Simulation summary

According to HSE12, orthorhombic SnTaGe₂ [Pmc2₁] has a mean density of states in a window of roughly ±0.2 eV centred on E_F of 0.270 states/eV per atom. According to GW (G0W0 from r²SCAN), hexagonal zinc(II) oxide (ZnO) [P6₃mc] (under biaxial strain of -0.5% in the (112̄0) plane) has a computed smallest valence-to-conduction band gap at the same k-point of 2.217 eV. Experimentally, unstrained ZnO (wurtzite, P63mc) has a band gap of 3.4 eV (300 K). At the r²SCAN+rVV10 level, Ti4GeC2S [P-6m2] shows a mean atomic volume of 13 Å³/atom. According to PET-OMAD-S+D3(BJ) (machine-learned potential), monoclinic BiSb₃Se₆ [Cm] has a mean atomic volume of 26 Å³/atom.